compound  space group  functional  share of the lattice thermal conductivity that is tunnelling between modes at 300 K by the Boltzmann equation in r2SCAN [%]  ratio of the lattice thermal conductivity in r2SCAN at 300 K in the best direction to that in the worst  lattice thermal conductivity in r2SCAN at 300 K in the worst direction [W/(m K)]  mean width of the phonons, as a share of their frequency, in r2SCAN at 300 K [%]  mean lattice thermal conductivity at 300 K by the Boltzmann equation in r2SCAN [W/(m K)]
zinc tantalum nitride (Zn₂TaN₃)  Cmc2₁, #36  Boltzmann equation in r²SCAN  0.81  1.17  21.52  0.8  22.89